Within DD-PBE0, a single N-for-O substitution in amorphous-phase InGaZnO₄ (at an O site originally bonded to Ga at 1.92 Å, Zn at 2.00 Å, Ga at 2.11 Å, In at 2.25 Å) (remark: a learned potential made the glass; not checked against measurements, and a related check on crystals missed; a single hole may be bound too weakly; one site in one model) is found to have a (0/+1) level's depth below the conduction band minimum of 1.03 eV and a (0/+1) level relative to the valence band maximum of 2.33 eV.
The Rh_Al defect in niobium trialuminide (space group I4/mmm) (the lowest of the inequivalent sites, rich limits set by the pure elements or spontaneous vacancies, ignoring other compounds) was studied in r²SCAN (remark: not checked against measurements), where its Rh impurity formation energy in the Nb-rich limit, referenced to bulk Rh equals -0.46 eV and its Rh impurity formation energy in the Al-rich limit, referenced to bulk Rh equals 0.18 eV.
P on O's site in β-Ga2O3 (space group C2/m) (on the O site with 3 Ga neighbours at a mean 1.91 Å, net spin 1 μB at charge +2 and 0 μB at charge +1, in a metastable form at charge +1) was studied in HISS (remark: one charge is never the lowest (negative U); such values missed their lab check), where its relaxation energy in charge state +2, from the equilibrium geometry of charge state +1 equals 1.30 eV, its S_HR in charge state +2, from the geometry of charge state +1 equals 40, its accepting-mode phonon energy ħΩ for charge state +2, along the +2/+1 configuration coordinate equals 27 meV, its relaxation energy in charge state +1, from the equilibrium geometry of charge state +2 equals 1.33 eV, its S_HR in charge state +1, from the geometry of charge state +2 equals 38 and its accepting-mode phonon energy ħΩ for charge state +1, along the +2/+1 configuration coordinate equals 30 meV.
the reaction Ru(CH2CHCHCH2)(PhEt)* → Ru(cyclo[C(CHCH3)CHCHCHCHCH])(CH2CHCHCH2)* + H* on Ru(10-11) (PhEt: ethylbenzene) was studied in rev-vdW-DF2, where its magnitude of the imaginary frequency at the transition state in the rigid-slab approximation equals 948 cm⁻¹, its Q_ads^TS (Bader, net) equals -0.85 e and its ZPE correction to the forward barrier equals -0.19 eV.
Within optB88-vdW//rev-vdW-DF2, the reaction Hf(HCl)(NH)Cl3* → Hf(NH)Cl3* + HCl* on Hf/N-terminated HfN(100) (remark: the same calculation in rev-vdW-DF2 missed its lab check; freeing the products takes more than this barrier; only an estimate, as no saddle converged; a reactant or product has no intact minimum) is found to have a forward activation barrier from the adsorbed reactant of 0.26 eV.
Within r²SCAN, an O vacancy in a stack of amorphous SiO2 between TaN(001) electrodes with 4.0 more O per nm² (5.8 Å from the electrode's outer plane at interface 2, in the amorphous SiO2, at a site bonded to 2 Si, 8.0×10¹³ per cm²) (remark: one site in one model; unstable Bader basins) is found to have a Bader electrons gained by the electrode from the defect of 0.01.
Within optB88-vdW//rev-vdW-DF2, the reaction CH3N(CH3)CH2CH2NCH2* → CH3N(CH3)CH2CH2N* + CH2* on Co/Si-terminated CoSi2(110) (remark: not checked against measurements) is found to have a ΔE_rxn (species adsorbed separately) of -0.89 eV.
An ordered monolayer of the carboxylic acid C12H25NO2 (R-COOH → RCOO* + ½ H2, R = 11-aminoundecyl) on clean iridium (111) surface (4.49 molecules per nm², 2 per cell) was studied in BEEF-vdW on rev-vdW-DF2 geometries (remark: this kind of calculation missed its lab check; such changes were mostly too negative), where its WF shift vs. uncoated substrate equals -2.18 eV.